Simulation summary

Al4Ba3O9 in P-1, No. 2, F-for-O substitution (F_{O}), Wyckoff position 2i (0.04, 0.79, 0.37), at the chemical potential limit that most favours the defect | r²SCAN with HSE06 band edges (remark: further charges may be stable) | formation energy for EF in the middle of the band gap -0.67 eV
Ir2Si in Pnma, No. 62, dilute B-for-Si substitution (B_{Si}) | r²SCAN | ΔH_soln (at solute saturation) 0.88 eV | change in volume on solute incorporation -4.6 Å³ per solute atom
(11-22)-oriented ZrGa2Ba3O8 surface in P-3m1, No. 164, terminated by Ga over BaO, from the bulk band edges | HSE | ionization energy 5.5 eV
BiTaO4 in Pnna, interstitial Bi, in the growth that favours it most | r²SCAN with HSE06 band edges (remark: further charges may be stable) | formation energy for EF in the middle of the band gap 2.25 eV